DFT results

1. C18H12CuN2O2 [P2_1/c]: r2SCAN+rVV10 formation energy -0.08 eV atom⁻¹
2. Sr2MgGa2 [C2/m]: r2SCAN EFG V_zz (Mg) 0.25 ×10²¹ V/m², EFG asymmetry parameter η at the Mg site 0.79, Mg quadrupolar coupling magnitude 1.22 MHz, highest-frequency Mg NQR line 0.335 MHz
3. C16H24B2P2 [P-1]: r2SCAN+rVV10 shifted to the HSE06 gap threshold energy for direct absorption of 1 per micrometer 5.18 eV, calculated absorption edge offset above E_g 0.18 eV, threshold energy for direct absorption of 10 per micrometer 5.40 eV, direct absorption coefficient at 589 nm 0.00 per μm, theoretical maximum power conversion efficiency of a 0.5 μm thick solar cell from direct absorption 0.0 %
4. Mg2CrWO6 [P2_1/c]: r2SCAN+U C44 80.4 GPa, C55 86.9 GPa, C66 107 GPa, C15 -4.8 GPa, C25 -3.3 GPa, C35 0.8 GPa